First-principles data

Compound	Symmetry	Method	Volume [Å³ per atom]
ordered Hg0.5Cd0.5Se	No. 156	GGA-PBE	30.2
ordered InP0.5Sb0.5	No. 160	GGA-PBEsol	29.8